Simulation summary

r2SCAN+rVV10 predicts that CdCuCsSe₂ [#67] has an electron band mass of 0.29 mₑ.
mBJ gives the point defect Pb(Al) in AlB₄N₅ [#82] (1 in 4) a calculated maximum gap around the Fermi energy of 3.612 eV and a calculated energy separation between the highest filled and lowest empty states of 0.957 eV.
HSEsol predicts that the (100) surface of ZrRuPdGa [I-4m2] (6.3 Å film) has a workfunction of 4.1 eV.
HSE06 gives the (110) surface of Ru2CuAl3 [P4/mmm] (8.6 Å film) a calculated Eg of 0.0 eV.
PBEsol gives the point defect Cd(Zn) in ZnRhCa [#12] (1 in 12) (remark: doubtful: it relaxed to a cell whose proportions differ from the given one's by over 8%) an energy of substitution of 0.4 eV.
HISS gives the point defect Pt(Au) in AlAu₂Ti [#225] (1 in 16) an electronic density of states near the Fermi level (within about 0.4 eV) of 0.309 states/eV per atom.
r2SCAN predicts that the point defect Ir(Sn) in chalcopyrite zinc tin arsenide [#122] (10% Ir) has a lattice parameter a of 5.835 Å, a unit cell dimension c of 11.71 Å, a mean dopant-site bond length (CN = 4) of 2.375 Å and a relative change in mean atomic volume of -1.415 %.
r2SCAN predicts that a neutral Y vacancy in YB [R-3m] (28-atom cell, B-rich) has a formation enthalpy of 1.7 eV.
r2SCAN predicts that Pt₆Ba₂GeAs [#166] has a lattice parameter a of 6.715 Å and a unit cell dimension c of 16.70 Å.
HSE06 gives the point defect Te(Cd)⁰ (site 2 of 4) in ordered Cd₀.₅Zn₀.₅Se₀.₈₇₅Te₀.₁₂₅ [#6] (32-atom cell) a calculated maximum gap around the Fermi energy of 0.846 eV and a calculated energy separation between the highest filled and lowest empty states of 0.846 eV.
AM05 gives a (112̄0)-oriented surface of SrLiP [#194] (6.5 Å film) an ionization potential of 3.0 eV.
r2SCAN gives a (110)-oriented surface of YMg₅Ba₄ [#123] (8.7 Å film) an electronic density of states near the Fermi level (within about 0.2 eV) of 1.185 states/eV per atom.
r2SCAN predicts that the point defect V(As)⁰ in Fr₃As [#194] (24-atom cell, As-rich) has a formation enthalpy of 2.1 eV.
r2SCAN+D3(BJ)-ATM predicts that a (101̄1)-oriented surface of Ir₂CaO₆ [#162] (6.6 Å film) (remark: doubtful: the cells may be in different spin or electronic states, so their differences needn't come from the stated change) has a total magnetic moment per atom of 0.4 μ_B/atom.
r2SCAN+D3(BJ)+SOC gives the (10-10) surface of HgBi2 [P-3m1] (11.7 Å film) a surface energy σ of 0.5 J m⁻².
LDA gives a (100)-oriented surface of ordered HgSe₀.₂Te₀.₈ [#82] (20.3 Å film) an ionization potential of 5.2 eV.
HSE06 predicts that the point defect V(Te)⁰ (4-fold site) in CdLaCsTe₃ [#63] (36-atom cell, from the pure elements) (remark: doubtful: it includes the strain energy of another functional's geometry) has a formation enthalpy of 2.8 eV.
r2SCAN+D3(BJ) gives a (100)-oriented surface of Sn₂CaK₂S₄ [#12] (19.5 Å film) a calculated minimum direct band gap of 1.441 eV.
PBEsol gives the point defect Au(Co) (site 2 of 2) in Cu₂NiCo₂Ru₃ [#21] (1 in 8) an electronic density of states near the Fermi level (within about 0.4 eV) of 1.312 states/eV per atom, a spin polarisation of the electronic states near the Fermi level of -15.00 %, a total magnetization of the cell of 10.29 μ_B and a largest local spin magnetic moment μ_spin of 1.129 μ_B.
PBEsol predicts that Bi2OSF2 [Pmc21] has a directionally averaged hole effective mass (harmonic mean) of 1.240 mₑ.
HSE12s predicts that Sn substituting for In in ScIr2In [Fm-3m] (1 in 8) has an electronic density of states near the Fermi level (within about 0.4 eV) of 0.357 states/eV per atom.
r2SCAN-L predicts that a sheet of silicon monotelluride [#166] (3 layers) (remark: doubtful) has a workfunction of 3.8 eV.
HSE06 gives Ni₂PdGe₄ [#166] an electronic density of states near the Fermi level (within about 0.4 eV) of 0.268 states/eV per atom.
r2SCAN predicts that NbPd4 [I4/m] has an electronic density of states near the Fermi level (within about 0.4 eV) of 0.717 states/eV per atom.
SevenNet-l3i5 (machine-learned potential) predicts that yttrium orthoaluminate [#26] (remark: without LO-TO splitting) has a highest phonon wavenumber at q = 0 (without LO–TO splitting) of 754 cm-1.
BEEF-vdW predicts that the (10-11) surface of Ni2AgSn4 [R-3m] (10.9 Å film) has a calculated Eg of 0.0 eV.
HSE06 gives the point defect Cu(Zn) in GaZnY [#186] (1 in 8) an electronic density of states near the Fermi level (within about 0.4 eV) of 0.234 states/eV per atom.
MACE-MPA-0 (machine-learned potential) gives Mg4Ag3Sn [R-3m] a second-order elastic constant C44 of 13.31 GPa, a Poisson's ratio from the Hill-averaged bulk and shear moduli of 0.381, a longitudinal wave speed cL in a polycrystal of 3.442 km/s, a S-wave velocity of the polycrystalline material of 1.510 km/s and an elastic Debye temperature θD of 187.9 K.
r2SCAN predicts that a neutral Ge vacancy (6-fold site) in ZrNi3Ge2Si2 [Pm] (32-atom cell) has a mean outward displacement of first-shell atoms from the defect site of 0.043 Å and a maximum atomic displacement in the host lattice of 0.976 Å.
r2SCAN+SOC predicts that the point defect Y(In)⁰ in InNi₄Y [#216] (24-atom cell, from the pure elements) has a formation enthalpy of -0.1 eV.
OFR2 gives half-Heusler NiTiGe [#216] an electron band mass of 0.97 mₑ.
HSE06 gives a neutral Hf-on-Sc antisite (next to 12 Al and 4 Sc) in Sc3HfAl8 [Cm] (36-atom cell, from the pure elements) (remark: doubtful: it includes the strain energy of another functional's geometry) a formation enthalpy of 0.1 eV.